According to HSE06 on r²SCAN geometries, a Zn atom (bonded to 5 O; 3.70 Å from the defect) at interstitial H (charge +1; as a hydroxyl; nearest metals Zn at 2.2 Å, Zn at 2.3 Å, Zn at 2.5 Å, Zn at 2.8 Å and Zn at 2.9 Å) in amorphous indium-zinc oxide (1:5 In:Zn) (remark: such values missed their lab check; a learned potential made the glass) has a ⁶⁷Zn quadrupole coupling constant (C_Q) of 24.3 MHz.